According to r²SCAN+rVV10, WMoTe2Se2 (P3m1) has an electron DOS effective mass of 1.3 m₀, an effective density of states in the conduction band at 300 K of 3.6e+19 per cm³, a spacing of the two lowest CBs of 0.21 eV, a hole mass of 0.83 m₀, a mdh* of 1.3 m₀ and an effective density of states in the valence band at 300 K of 3.9e+19 per cm³.

At the r²SCAN+rVV10 level, C16H12BrN (#5) shows a bromine 4p occupation number per atom of 5.0 and a VBM-referenced center of mass of the occupied Br 4p partial DOS of -2.07 eV.

At the r²SCAN+rVV10 level, Fr4CuSb2Cl12 (#12) shows an orbital-resolved DOS at EF for Cu 3d (eV⁻¹ per Cu atom) of 0.70, an orbital-resolved DOS at EF for Sb 5s (eV⁻¹ per Sb atom) of 0.12, an orbital-resolved DOS at EF for Sb 5p (eV⁻¹ per Sb atom) of 0.022 and an orbital-resolved DOS at EF for Cl 3p (eV⁻¹ per Cl atom) of 0.092.

At the r²SCAN+U level, AgNiAlF6 (P-31c) shows a volume magnetization μ0M of 0.20 T.

At the r2SCAN meta-GGA level, the 99Ru Mössbauer effect in TiTa2Ru5B2 (#127) shows a ⟨δ⟩ relative to Ru metal of -0.11 mm/s.

At the r2SCAN meta-GGA level, Ca2P2S6 (#14) shows a phosphorus 3p occupation number per atom of 2.9, a sulfur 3p occupation number per atom of 4.8 and a VBM-referenced center of mass of the occupied S 3p partial DOS of -1.99 eV.

According to GW (G0W0@r²SCAN), Mg2Ge3O8 (#12) has a calculated direct gap Eg^dir of 6.62 eV, a quasiparticle renormalization factor Z at the VBM of 0.79, a Z_CBM of 0.85, a bandgap calculated with spin–orbit coupling (SOC) of 6.33 eV and a calculated min. direct gap (incl. SOC) of 6.62 eV.

At the r2SCAN meta-GGA level, WCr2Rh9 (#160) shows a principal EFG component Vzz at the W site of -5.19 ×10²¹ V/m² and an EFG asymmetry (W) of 0.00.